Simulation summary

## α-cristobalite SiO2(101) with a single-silanol density of 4.9 nm⁻², band of the bend of OH bonded to Si (mixed with the Si-O stretch of OH bonded to Si; motion of the slab's own bonds; the higher in wavenumber of 2 such; one mode per cell) at the reacting site after the step O-HfCl3* + iPrOH → O-HfCl2(OiPr)* + HCl (earlier: HfCl4 binds at O-H and loses Cl as HCl), cell covering 1.6 square nanometres
GGA-PBEsol results
remark: not checked against measurements; another conformer than in r2SCAN+rVV10; the product may have lower forms
absolute IR intensity A per cell (E-field perpendicular to the surface): 0.0 km/mol